DFT results

compound  space group  case  method  remark  transition level above valence band (0/-1) [eV]  transition level below conduction band (0/-1) [eV]  transition level above valence band (-1/-2) [eV]  transition level below conduction band (-1/-2) [eV]
luzonite Ga3AlAs4  P-43m  K on Ga's site, an ordered alloy  DD-RSH-CAM  a charge may not be stable  0.66  1.23  0.84  1.05